First-principles data

[r²SCAN] Al₄HfZrC₅ (aluminum hafnium zirconium carbide) (Cm), mercury replacing aluminum (site 1 of 4), on 1 of 12 sublattice sites: substitution energy = 5.8 eV
[GGA-PBE] In₄GaSb₃As₂ (Cm) (remark: doubtful: it includes the strain energy of another functional's geometry): energy of mixing from In4GaSb5 and In4GaAs5 in the Imm2 structure = 10.02 meV/atom
[GGA-PBEsol] HfZrCN (R3m), neutral O interstitial, 28-atom cell, from the pure elements (remark: doubtful: it includes the strain energy of another functional's geometry): defect formation energy = -0.8 eV
[PW91] PdSbSe (P2₁3), phosphorus replacing selenium, on 1 of 8 sublattice sites: density of states within about 0.4 eV of the Fermi level = 0.397 states/eV per atom